[HSE06] Cr2MoO6 (P42/mnm): maximum local magnetic moment = 2.40 μ_B, magnetization = 0.00 T, E(lowest non-FM order) − E(FM) = -19 meV per magnetic atom
[r2SCAN+rVV10] Sn4As3 (R-3m): formation energy = -0.09 eV/atom
[r²SCAN] Li3Ta3Se4S2 (R3m): theoretical density = 7.59 g/cm^3, energy above the convex hull of competing phases = 16 meV per atom, cohesive energy (E_coh) = 4.95 eV/atom
[r²SCAN] Na2FeCl4 (Pbam): net spin moment = 0.00 μ_B/atom
[r²SCAN] PbSb2O6-type strontium metaantimonate (P-31m): theoretical density = 5.42 g/cm^3, cohesive energy (E_coh) = 4.74 eV/atom
[r²SCAN] NbBeAlH8 (P-42m): formation energy = 0.11 eV/atom
[r2SCAN+rVV10] Gd2Y3P4 (P-3m1): formation energy = -1.66 eV/atom
[HSE06 with spin-orbit coupling] Cs2HgSn (Cmcm): calculated band gap E_g = 0.67 eV
[HSE06] In2TiBr6 (I4/m): calculated minimum direct band gap = 2.04 eV
[r2SCAN+rVV10] Na2ZnSiS4 (Pc): formation energy = -1.11 eV/atom
[PBEsol] CsBaAsP6 (P21): net spin moment = 0.00 μ_B/atom
[PBE] LaCuGa3 (I4mm): theoretical density = 6.99 g/cm^3, energy above the convex hull of competing phases = -43 meV per atom, cohesive energy (E_coh) = 3.68 eV/atom, electronic density of states at the Fermi level N(E_F) = 0.37 per eV per atom
[HSEsol] Zr3Te2S2Cl4 (P2): calculated minimum direct band gap = 0.74 eV, theoretical density = 3.89 g/cm^3, energy above the convex hull of competing phases = 40 meV per atom
[r²SCAN] CsSb2F7 (C2/m): net spin moment = 0.00 μ_B/atom
[r²SCAN] RbK2Pt4Tl3 (Cmmm): formation energy = -0.16 eV/atom
[r²SCAN] B5SeS4 (P-1): formation energy = -0.42 eV/atom